Calculated properties

the reactant complex of the gas-phase ligand exchange Rh(acac)(cod) + AlH(CH3)2 → RhH(cod) + Al(acac)(CH3)2, singlet; acac: acetylacetonate, cod: 1,5-cyclooctadiene / ωB97X-D3(BJ) / molar entropy at 298 K and 1 bar referenced to the isolated reactants: -182.1 J/(mol K) / sum of Hirshfeld charges on the atoms of the first reactant: 0.33 e
O3 adsorbed on β-Si3N4(0001) with 6.0 Cl and 6.0 NH per nm², coverage 0.67 per nm², reacted: O3Cl (with Cl from the surface, on Si) / r2SCAN+rVV10 (remark: not checked against measurements; other products may be lower) / reactive adsorption energy from the gas (negative if exothermic): -0.55 eV
β-Ga₂O₃, complex formed by an In atom occupying a Ga lattice site and an In atom occupying a Ga lattice site (InGa–InGa), net charge 0, at the Ga lattice position having 6 O atoms 1.94 to 2.07 Å away / DFT (r2SCAN) (remark: such values missed their lab check) / average change in oxygen 1s binding energy from its perfect-crystal value for 2 atoms 1.5 Å from the defect center (initial-state approximation): -0.07 eV / average change in oxygen 1s binding energy from its perfect-crystal value for 2 atoms 2.5 Å from the defect center (initial-state approximation): -0.06 eV / average change in oxygen 1s binding energy from its perfect-crystal value for 2 atoms 2.6 Å from the defect center (initial-state approximation): -0.05 eV / average change in oxygen 1s binding energy from its perfect-crystal value for 4 atoms 3.4 Å from the defect center (initial-state approximation): -0.12 eV / average change in oxygen 1s binding energy from its perfect-crystal value for 2 atoms 3.7 Å from the defect center (initial-state approximation): 0.09 eV / average change in oxygen 1s binding energy from its perfect-crystal value for 2 atoms 4.7 Å from the defect center (initial-state approximation): 0.17 eV
Aurivillius-phase SrBi₂Ta₂O₉ (Cmc2₁, orthorhombic), B atom occupying a Ta lattice site (BTa) / DD-RSH-CAM (remark: this charge state isn't settled) / d_min(B–O), q = +1: 1.41 Å / boron displacement from the lattice site in the +1 charge state: 1.01 Å / d_min(B–O), q = -2: 1.34 Å / boron displacement from the lattice site in the -2 charge state: 1.29 Å
hydroxylated wurtzite ZnO(0001), with 5.6 bridging OH per nm², ordered monolayer of the aminosilane C8H21NSi (O-H* + R-SiMe2(NMe2) → O-SiMe2R* + HNMe2, R = butyl), 2.22 molecules per nm², 2 per cell / optB88-vdW on rev-vdW-DF2 geometries (remark: not checked against measurements; the polar slab has an unscreened field) / ΔE_rxn per molecule (vs uncoated surface + gas, negative if favourable): -1.32 eV
the reaction CH3NHCH2CH2N(CH3)CH3* → CH3N(CH3)CH2CH2NCH3* + H* on Al-terminated NiAl(100) / harmonic transition-state theory on rev-vdW-DF2 (remark: this method missed its lab check on barriers) / log10 of the forward rate coefficient in s⁻¹ at 200 °C: 8.3 / log10 of the forward rate coefficient in s⁻¹ at 300 °C: 9.2 / log10 of the forward rate coefficient in s⁻¹ at 400 °C: 9.9 / log₁₀(k_−1/s⁻¹), reverse step, per site with θ = 1 for each reacting adsorbate, T = 300 °C: 1.3 / common logarithm of the reaction probability per molecule striking the surface from the gas at 300 °C: 0.0
aqueous-phase reaction between H₃PO₄ and GeF₃(NH₂) forming NH₃ and P(O)(OH)₂(OGeF₃), undissociated species, c = 1 mol/L, pure H2O as implicit solvent only / PBE0-D3(BJ)/SMD//B3LYP-D4 (remark: checked against only a few measurements) / ΔG of reaction (25 °C): 25.8 kJ mol⁻¹
amorphous mixed oxide of indium, gallium and zinc in the atomic proportions 1:4:1, O atom (bonded to 1 In, 2 Ga and 1 Zn; 3.91 Å from the defect) at an O vacancy holding two H (charge 0; as two H on metals; the missing O was bonded to 1 In, 1 Ga and 1 Zn; nearest metals Ga at 1.7 Å, Zn at 2.1 Å, In at 2.3 Å, Ga at 3.3 Å and Ga at 3.7 Å) / DFT (r2SCAN) (remark: not checked against measurements; a learned potential made the glass; with the core hole its sign may differ) / O 1s binding energy shift without final-state effects, relative to the O average in the defect-free film: 0.38 eV / ΔEB(O 1s, initial state) with respect to the same site in the defect-free cell: 0.04 eV